crystal; space group; system; method; remark; result
Cd4SSe2Te; No. 6; biaxially strained by +0.75% in the (010) plane; Stillinger-Weber (force field); -; "energy relative to the unstrained structure 1.000 meV atom⁻¹; mean in-plane stress σ∥ (positive = tensile) 0.753 GPa"
BaO6PbZr2; No. 123; +1.6% uniaxial deformation along [001], cell otherwise fixed; PET-OMAD-S (machine-learned potential); -; "energy relative to the unstrained structure 3.336 meV atom⁻¹; uniaxial stress (tension positive) 4.530 GPa"
SiSn; No. 156; biaxially strained by -0.5% in the (0001) plane; GFN1-xTB (tight binding); -; "energy relative to the unstrained structure 0.408 meV atom⁻¹; mean in-plane stress σ∥ (positive = tensile) -0.381 GPa"
Ge3Sn; No. 164; biaxially strained by +4.5% in the (0001) plane; PET-OMAD-S (machine-learned potential); -; "energy relative to the unstrained structure 33.06 meV atom⁻¹; mean in-plane stress σ∥ (positive = tensile) 4.290 GPa"
BKO6Si2; No. 19; -3% uniaxial strain parallel to [001]; DFT (PBEsol); -; "energy relative to the unstrained structure 4.684 meV atom⁻¹; uniaxial stress (tension positive) -4.031 GPa"
MoS2Se2W; No. 187; biaxially strained by -3% in the (0001) plane; DFT-LDA; -; "energy relative to the unstrained structure 30.64 meV atom⁻¹; mean in-plane stress σ∥ (positive = tensile) -9.221 GPa"
Cr3Si-type AlNb3; -; biaxially strained by -1% in the (110) plane; DFT (PBEsol); doubtful; energy relative to the unstrained structure -0.328 meV atom⁻¹
CNTi2; No. 123; -0.8% uniaxial strain parallel to [100]; PET-MAD-S 1.6 (machine-learned potential); -; "energy relative to the unstrained structure 0.772 meV atom⁻¹; uniaxial stress (tension positive) -3.172 GPa"
WMo2N3; P-3m1; +2% biaxial strain in the (0001) plane; PET-OMAD-S (machine-learned potential); -; "energy relative to the unstrained structure 14.20 meV atom⁻¹; mean in-plane stress σ∥ (positive = tensile) 11.29 GPa"
CoCuPd; No. 164; biaxially strained by -1.5% in the (0001) plane; EAM (force field); -; "energy relative to the unstrained structure 5.236 meV atom⁻¹; mean in-plane stress σ∥ (positive = tensile) -4.503 GPa"
GeMoSi7W3; No. 8; +2.4% biaxial (001) strain at constant perpendicular cell length; DFT (r2SCAN); doubtful; energy relative to the unstrained structure 26.52 meV atom⁻¹
Cu2InO4Sc; No. 164; biaxially strained by -1.5% in the (0001) plane; DFT (PBEsol); -; energy relative to the unstrained structure 4.965 meV atom⁻¹
NbP2Ta; No. 44; +3% shear, axes [010] and [001]; PET-OMAD-S (machine-learned potential); -; "energy relative to the unstrained structure 4.415 meV atom⁻¹; τ 2.998 GPa"
GeSSe; P3m1; +1% uniaxial strain along [1-100], other dimensions held; PBE+D3(BJ); -; "energy relative to the unstrained structure 0.876 meV atom⁻¹; uniaxial stress (tension positive) 1.343 GPa"
MgZnO2; Pmc21; +2% uniaxial strain along [100]; DFT (r2SCAN); -; "energy relative to the unstrained structure 1.826 meV atom⁻¹; uniaxial stress (tension positive) 2.471 GPa"
GeSi2O6; C2; +2.4% uniaxial strain along [001], other dimensions held; rigid-ion Morse (force field); -; "energy relative to the unstrained structure 1.867 meV atom⁻¹; uniaxial stress (tension positive) 1.753 GPa"